| formula | space group | system | functional | result |
|---|---|---|---|---|
| MgLaSn | P63/mmc, #194 | - | HISS | density of states within about 0.4 eV of the Fermi level 0.413 states/eV per atom |
| Eu2O2S | P-3m1, #164 | (10-11) surface plane, 8.9 Å film | HISS | largest spin moment on one atom 5.950 μB |